First-principles data

Compound & Case & Method & Remark & Initial-state Zn 1s core-level binding energy shift relative to the Zn average in the defect-free film [eV] & Initial-state Zn 1s core-level binding energy shift relative to the same atom in the defect-free structure [eV] \\
\hline
underdense amorphous InGaZnO$_{4}$ of density 4.75 g/cm³ & Zn atom (bonded to 4 O; 3.54 Å from the defect) at interstitial H (charge -1; as a hydroxyl; nearest metals Zn at 2.4 Å, In at 2.6 Å, In at 2.6 Å, In at 2.9 Å and Zn at 3.2 Å) & r2SCAN & not checked against measurements; a learned potential made the glass; it may ionize in a larger cell; metals trap two of the electrons, and in HSE06 such forms are almost never as stable as charge +1; without the cell's charged background, about 0.2 eV higher per unit of positive charge; with the core hole its sign may differ & -0.24 & -0.04 \\